{"compound": "CuHfNS", "space_group": "R-3m, rhombohedral", "method": "PBEsol", "ΔE_f [eV atom⁻¹]": -1.22}
{"compound": "Rb2AgAuCl5F", "space_group": "Fmm2", "method": "PBEsol", "ΔE_f [eV atom⁻¹]": -1.21}
{"compound": "ZnPbTi4N2", "space_group": "P-6m2, hexagonal", "method": "r²SCAN", "remark": "doubtful: it includes the strain energy of another functional's geometry", "ΔE_f [eV atom⁻¹]": -1.07}
{"compound": "Pt2AgS4", "space_group": "P2/m, monoclinic", "method": "vdW-DF3-opt1", "remark": "doubtful: it includes the strain energy of another functional's geometry", "ΔE_f [eV atom⁻¹]": -0.43}
{"compound": "LiYI4", "space_group": "C2/m", "method": "rev-vdW-DF2", "ΔE_f [eV atom⁻¹]": -1.63}
{"compound": "AgAuGa2Se4", "space_group": "Ama2, orthorhombic", "method": "PBEsol", "ΔE_f [eV atom⁻¹]": -0.30}
{"compound": "FeCo9Ni2", "space_group": "P3m1", "method": "HSE06", "ΔE_f [eV atom⁻¹]": -0.08}
{"compound": "Pb3SnS4", "space_group": "Pmma, orthorhombic", "method": "r²SCAN", "ΔE_f [eV atom⁻¹]": -0.60}
{"compound": "ZrNi2Zn3", "space_group": "P6/mmm, hexagonal", "method": "PET-OMat-S (machine-learned potential)", "ΔE_f [eV atom⁻¹]": -0.34}
{"compound": "In5AlN3As3", "space_group": "P3m1, trigonal", "method": "r²SCAN", "ΔE_f [eV atom⁻¹]": -0.15}
{"compound": "SrMnCdP", "space_group": "P4/nmm", "method": "r²SCAN", "ΔE_f [eV atom⁻¹]": -0.62}
{"compound": "RbCuSe", "space_group": "P6_3/mmc, hexagonal", "method": "PET-MAD-S 1.6 (machine-learned potential)", "ΔE_f [eV atom⁻¹]": -0.80}
{"compound": "Pt2PbSn", "space_group": "Fdd2, orthorhombic", "method": "HSE06", "ΔE_f [eV atom⁻¹]": -0.54}
{"compound": "TaV3Cu4", "space_group": "Pmm2", "method": "MS0", "ΔE_f [eV atom⁻¹]": 0.05}
{"compound": "Na2TaBiSe6", "space_group": "R-3, rhombohedral", "method": "PET-OMat-S (machine-learned potential)", "remark": "doubtful: it relaxed to a cell whose proportions differ from the given one's by over 8%", "ΔE_f [eV atom⁻¹]": -0.49}
{"compound": "WPtS4", "space_group": "P-3m1, trigonal", "method": "PBEsol", "remark": "doubtful: it includes the strain energy of another functional's geometry", "ΔE_f [eV atom⁻¹]": -0.54}
{"compound": "CsKBi3", "space_group": "Fmmm, orthorhombic", "method": "PET-MAD-S 1.6 (machine-learned potential)", "remark": "doubtful: it relaxed to a cell whose proportions differ from the given one's by over 8%", "ΔE_f [eV atom⁻¹]": -0.43}
{"compound": "B2AsSb", "space_group": "R3m, rhombohedral", "method": "PET-MAD-S 1.6 (machine-learned potential)", "ΔE_f [eV atom⁻¹]": 0.16}
{"compound": "Mn2GeIn", "space_group": "P4/mmm, tetragonal", "method": "LDA", "ΔE_f [eV atom⁻¹]": 0.15}
{"compound": "chalcopyrite CdSiAs2", "space_group": "I-42d", "experiment": "formation enthalpy = -74.5 kJ/mol", "method": "SevenNet-l3i5 (machine-learned potential)", "ΔE_f [eV atom⁻¹]": -0.14}
{"compound": "Cs2ScRuO6", "space_group": "Fm-3m", "method": "LDA", "ΔE_f [eV atom⁻¹]": -2.04}
{"compound": "Ti3CoPt2Si3", "space_group": "P3m1, trigonal", "method": "r²SCAN", "ΔE_f [eV atom⁻¹]": -0.47}
{"compound": "SrGeS2", "space_group": "P4/mmm, tetragonal", "method": "LAK", "ΔE_f [eV atom⁻¹]": -1.22}
{"compound": "CsTaCl6 (cesium hexachlorotantalate)", "space_group": "C2/m, monoclinic", "experiment": "CsTaCl6 (phase not stated): formation enthalpy = -1410 kJ/mol (single crystal, 298 K)", "method": "HSE06", "ΔE_f [eV atom⁻¹]": -1.67}